Q: What does optB88-vdW give for AlCo2Ni (P4/mmm)?
A: The magnetization M is 0.65 μB/atom.

Q: What does PBEsol+SOC give for MnIr2 (Cmmm)?
A: The magnetization M is 0.81 μB/atom.

Q: What does rSCAN give for ScNiBi (F-43m) (lattice parameters set to YNiBi values)?
A: The magnetization M is 0.00 μB/atom.

Task: estimate the r2SCAN result for NbVF6 (I4/mmm) (+4.5% biaxial strain in the (001) plane).
Answer: magnetization M 0.00 μB/atom

Q: What does vdW-DF-cx+SOC give for Ni5Ge (Cmmm)?
A: The magnetization M is 0.11 μB/atom.

Task: estimate the rSCAN result for Cu3Au-type VPt3.
Answer: magnetization M 0.33 μB/atom
Experimentally, VPt3 (Pm-3m) has a saturation moment per atom of 0.0253 μB (Cu3Au type, atomically ordered).

Q: What does r2SCAN+rVV10 give for ordered FeAl0.5Ga1.5 (C2)?
A: The magnetization M is 0.55 μB/atom.

Task: estimate the PBEsol result for VCrO2 (R-3m) (remark: not the ground state).
Answer: magnetization M 0.77 μB/atom

Task: estimate the HSE06 result for MgVO2 (C2/m) (uniaxial strain ε = +2% along [100]).
Answer: magnetization M 0.00 μB/atom

Q: What does r2SCAN+SOC give for IrNi (P4/mmm) (lattice parameters set to IrRh values)?
A: The magnetization M is 0.80 μB/atom.

Task: estimate the r2SCAN result for Cr2FeAl (Pmmm) (under biaxial strain of -2.4% in the (001) plane).
Answer: magnetization M 0.24 μB/atom

Task: estimate the HSE06 result for Y2Mn2IrRuGe4 (C222).
Answer: magnetization M 0.69 μB/atom

Task: estimate the OFR2 result for FeGe2 (I4/mcm) (+1.6% biaxial strain in the (110) plane).
Answer: magnetization M 0.47 μB/atom

Task: estimate the LDA result for Mn3Ga2Al (Cmmm).
Answer: magnetization M 1.19 μB/atom

Task: estimate the RS-DDH result for ordered FrMnBr0.5Cl2.5 (Amm2) (uniaxial strain ε = +2.4% along [100]) (remark: not the ground state).
Answer: magnetization M 1.00 μB/atom

Q: What does WC give for MoMn2Pt (P4/mmm) (on the lattice of CrMn2Pt)?
A: The magnetization M is 0.39 μB/atom.